cubic LaAg (#221) by DFT-PBEsol => density 7.748 g/cm³, mean NN distance 3.251 angstrom, lattice parameter a 3.754 angstrom, La-site bond length averaged over the 8 nearest neighbours 3.251 angstrom [experimental value: a = 3.814 Å (CsCl type, polycrystal, 298 K, X-ray diffraction)]
tetragonal CoWSi2 (#123) by DFT-PBE => density 9.744 g/cm³, mean NN distance 2.548 angstrom, lattice parameter a 4.143 angstrom, c 2.968 angstrom, W-site bond length averaged over the 12 nearest neighbours 2.675 angstrom
trigonal CsRbHfF6 (#156) by DFT-PBEsol => density 5.138 g/cm³, mean NN distance 2.219 angstrom, lattice parameter a 6.231 angstrom, c 4.911 angstrom, Hf-site bond length averaged over the 6 nearest neighbours 2.001 angstrom
tetragonal CuVOTe (#129) by DFT-PBEsol => density 7.055 g/cm³, mean NN distance 2.307 angstrom, lattice parameter a 3.590 angstrom, c 9.427 angstrom, V-site bond length averaged over the 4 nearest neighbours 2.017 angstrom
Ga3As2P (I-4m2) by DFT-PBE => density 4.752 g/cm³, mean NN distance 2.443 angstrom, lattice parameter a 4.008 angstrom, c 16.96 angstrom, P-site bond length averaged over the 4 nearest neighbours 2.414 angstrom
tetragonal Mn2RhGa (#123) by DFT-PBEsol => density 8.696 g/cm³, mean NN distance 2.596 angstrom, lattice parameter a 3.072 angstrom, c 5.717 angstrom, Mn-site bond length averaged over the 12 nearest neighbours 2.722 angstrom
trigonal Ga3AlSb4 (#156) by DFT-r2SCAN => density 5.167 g/cm³, mean NN distance 2.659 angstrom, lattice parameter a 4.334 angstrom, c 14.29 angstrom, Sb-site bond length averaged over the 4 nearest neighbours 2.662 angstrom
hexagonal SnMgS2 (#187) by rev-vdW-DF2 => density 2.938 g/cm³, mean NN distance 2.509 angstrom, lattice parameter a 4.026 angstrom, c 16.68 angstrom, Mg-site bond length averaged over the 3 nearest neighbours 2.341 angstrom